First-principles data

formula; case; method; remark; result
am-InGaZnO4; "Zn atom (neighbours O at 1.98, 2.12, 2.14 and 2.20 Å; H at 1.64 Å; nearest metal Zn at 2.69 Å; 1.64 Å from the defect) at an O vacancy holding one H (charge -1; as H on metal; the missing O was bonded to 1 In, 1 Ga and 2 Zn; nearest metals Zn at 1.9 Å, Zn at 2.1 Å, In at 2.7 Å, Ga at 2.7 Å and Zn at 3.1 Å)"; DFT-r2SCAN; "such values missed their lab check; a learned potential made the glass; metals trap two of the electrons, and in HSE06 such forms are almost never as stable as charge +1"; "⁶⁷Zn quadrupolar coupling constant C_Q 25.3 MHz; η (EFG) 0.24"
a rearranged form of amorphous SiO2 with OH, after adsorbing 2.8 HF per nm²; 1.45 nm² cell; RPBE//r²SCAN+rVV10; "a rebuilt layer, which a real surface needn't reach; one patch of a glass that a learned potential made"; E_vac(modified) − E_vac(unmodified), each relative to the potential deep in the slab 0.68 eV
Ru(0001) fully covered with fcc-site H; "Ti atom (in C8H25N4Ti, which has no bond to the surface; bonded to 4 N) of reacted Ti(NMe2)4 (turned into C8H25N4Ti (with H from the slab, with no bond to the surface)), coverage 0.99 per nm²"; r²SCAN ΔSCF on r²SCAN+rVV10 geometries; "not checked against measurements; other products may be lower; less sure for a transition metal in a compound"; initial-state part of the Ti 2p3/2 shift (relative to Ti bonded to 4 N in gaseous Ti(NMe2)4, after adding the adsorbate-free surface's work function) 2.93 eV
clean (-111)-oriented monoclinic HfO2 surface; F atom (bonded to 2 Hf of the surface) of reacted NF3 (split into NO (with O from the slab, with no bond to the surface) and 3 × F (on Hf)), coverage 0.76 per nm²; r²SCAN+rVV10; other products may be lower; "minimum F–Hf bond distance to the substrate 2.13 angstrom; distance from F to the farthest surface Hf atom bonded to it 2.16 angstrom; Δz above the uppermost heavy atom of the adsorbate-free surface 0.0 angstrom"